crystal  space group  system  theory  remark  result
Mg3N4PbSr  Cm  +1.5% uniaxial strain along [001]  r2SCAN  -  distance from nitrogen to the furthest atom in its first coordination sphere 2.391 angstrom; mean transverse normal strain -0.279 %
Fe17La2  R-3m  +2% biaxial strain in the (0001) plane, other dimensions held  HSE06  -  magnetic moment per atom 2.41 μ_B/atom
FeIr2V  Pmmm  -  rSCAN  doubtful  magnetic moment per atom 0.70 μ_B/atom
Fe2O5SrY  P4/mmm  -  r2SCAN  -  ΔHf -2.51 eV/atom
AsCl3H4Pb  R3  -  SCAN+rVV10  -  directional harmonic mean hole mass ⟨1/mh*⟩⁻¹ 0.218 m0
NiSiV  P63/mmc  -  PBEsol+SOC  doubtful: it includes the strain energy of another functional's geometry  E − E(Pnma) 82.79 meV per atom
Ga4GePb4S12  P-421c  +2.4% biaxial strain in the (001) plane  r2SCAN  without LO-TO splitting  ω_max(Γ) 392 cm⁻¹
Al3Fe5  Cmmm  +1.5% uniaxial strain along [001]  MEAM (force field)  -  volume per atom 12.3 A^3/atom